Simulation summary

| Formula | Symmetry | Case | Functional | Remark | Total magnetic moment per atom [Bohr magnetons per atom] |
|---|---|---|---|---|---|
| Hf-Zr-Fe-Al compound Hf₂ZrFe₆Al₃ | Immm | - | OFR2 | - | 0.2 |
| Ba2RuO2Se2 | C2/m | (010) surface, 8.0 Å film | DFT-r2SCAN | - | 0.3 |
| Ni2Fe2Co2Pd | Pm | - | DFT-r2SCAN | - | 1.6 |
| manganese titanium sulfide (Mn₂TiS₄) | Cm | - | DFT-PBEsol | - | 0.3 |
| cesium chromium telluride (Cs₄CrTe₄) | I4̄2m | - | DFT-PBEsol | - | 0.2 |
| NpO₂F₂ | R3̄m | free-standing 2D crystal, 3 layers | rVV10+SOC | - | 0.2 |
| V-Ir compound VIr₂ | I4₁/amd | - | optB88-vdW | - | 0.1 |
| chromium palladium arsenide (CrPdAs) | Pnma | (010) surface, 3.8 Å film | r2SCAN+SOC | - | 1.3 |
| niobium cobalt carbide (Nb₃CoC₄) | Pm3̄m | - | r2SCAN+rVV10 | - | 0.2 |
| (112̄0)-oriented CuO₂Br surface | R3̄m | 9.4 Å film | DFT-r2SCAN | - | 0.3 |
| Fe-Pt-Pd compound Fe₂Pt₂Pd₅ | C2/m | (010) surface, 3.8 Å film | DFT-r2SCAN | - | 1.0 |
| (100)-oriented Cu₂Ge₃O₈ surface | C2/m | 4.8 Å film | DFT-r2SCAN | not the ground state | 0.2 |
| vanadium chromium selenide (V₃CrSe₈) | R3̄m | free-standing 2D crystal, 1 layer | vdW-DF-C09 | - | 0.4 |
| nickel tungsten oxide (NiWO₄) | P2₁/c | (001) surface, 10.0 Å film | DFT-PBEsol | - | 0.3 |
| cesium sodium titanium chloride (Cs₂NaTiCl₆) | - | (110) thin film, about 11 Å thick | DFT-HSE06 | - | 0.1 |
| nickel germanide (Ni₅Ge) | - | (100) thin film, about 11 Å thick, with Pd for the outermost Ni | DFT-HSE06 | - | 0.4 |
| Mn-Pt compound MnPt₅ | C2/m | - | LDA (VWN) | not the ground state | 0.7 |
| Co-Ni-Cu-Al compound CoNiCu₆Al₄ | C2/m | - | DFT-PBEsol | - | 0.2 |
| Tb-Co-Al compound Tb₂Co₂Al | Immm | (100) surface, 4.0 Å film | DFT-PBEsol | - | 2.5 |
| magnesium tin cobalt fluoride (MgSnCoF₆) | P312 | (112̄0) surface, 8.0 Å film | HISS | - | 0.3 |
| MnRh5In4 | P4/mmm | (110) surface, 6.7 Å film | optB88-vdW | - | 0.4 |
| Ni8N | Fm-3m | (111) surface, 12.3 Å film | DFT-r2SCAN | - | 0.5 |
| PtNi2 | C2/m | - | DFT-HSE06 | doubtful: the run may have ended in a false, metastable or unconverged electronic or spin state | 0.8 |
| strontium manganese fluoride (SrMn₂F₆) | P3̄1m | (101̄1) surface, 14.0 Å film | r2SCAN+rVV10 | - | 1.1 |
| alpha-Sr2VO4 | I4/mmm | (100) surface, 3.8 Å film | vdW-DF | - | 0.1 |
| CeAgGe | P63mc | - | DFT-r2SCAN | - | 0.3 |
| (100)-oriented dittmarite-type KH₂MnPO₅ surface | - | 5.7 Å film | DFT-r2SCAN | not the ground state | 0.5 |
| iron hafnium fluoride (Fe₂HfF₈) | I4̄2m | - | r2SCAN+rVV10 | - | 0.7 |
| V8Co3Pd9 | Cm | - | DFT-PBEsol | doubtful | 0.1 |
| Co-Au compound Co₈Au | I4/mmm | (001) surface, 5.3 Å film | DFT-HSE06 | doubtful: the cells may be in different spin or electronic states, so their differences needn't come from the stated change | 1.8 |
| vanadium tin platinum sulfide (VSnPtS₆) | Cm | free-standing 2D crystal, 2 layers | r2SCAN+D3(BJ) | - | 0.1 |
| barium molybdenum fluoride (BaMoF₆) | - | (112̄0) thin film, about 11 Å thick (on the ordered crystal's own axes), with H for the outermost F | DFT-HSE06 | - | 0.2 |